DFT-HSE06 predicts that a Ga dopant on a Si site in silicon(IV) oxide (No. 148) (with 8.33% gallium) has a unit-cell parameter c of 7.449 Å, an average nearest-neighbor distance at the 4-coordinate dopant site of 1.810 Å and a relative change in mean atomic volume of 0.249 %.

DFT-HSE06 predicts that a S dopant on an O site in tetragonal zircon bismuth vanadium tetraoxide (substituted fraction x = 1/24) has a unit-cell parameter c of 6.474 Å, an average nearest-neighbor distance at the doped site of 2.129 Å and a relative change in mean atomic volume of 6.809 %.

DFT-r2SCAN predicts that an As dopant on an O site in BaCu<sub>2</sub>O<sub>2</sub> (No. 141) (substituted fraction x = 1/12) has a unit-cell parameter c of 10.34 Å, an average nearest-neighbor distance at the 2-coordinate dopant site of 2.264 Å and a relative change in mean atomic volume of 3.767 %.